Simulation summary

| Crystal | Case | Method | Remark | ²⁷Al isotropic hyperfine coupling constant [MHz] | b(²⁷Al) = (A_∥ − A_iso)/2 [MHz] |
|---|---|---|---|---|---|
| AlN | Cr dopant on an Al site, charge +1, spin 1, about C3v symmetry, nucleus: Al with 4 N at 1.88 to 1.93 Å, 3.13 Å from the atom with the most spin, mean of 6 alike | PBEsol on HSE06 geometries | the isotropic part lacks core polarization | 9.14 | 0.99 |